Calculations on YMo2Ge2C in P4/mmm with r2SCAN meta-GGA yield an interband ε2 (3 eV) of 17 and an interband ε2 (5 eV) of 11.
Calculations on double perovskite Sr2DyRuO6 with r2SCAN meta-GGA yield a bulk modulus of 152 GPa.
Calculations on CaYMg14 in P4/mmm with r2SCAN meta-GGA yield a formation energy of -0.02 eV per atom.
With r2SCAN shifted to the HSE06 gap, we obtain for Rb4CuCd3F12 in I4/mmm a refractive index at 589 nm (across c) of 1.48 and a refractive index at 589 nm (along c) of 1.49.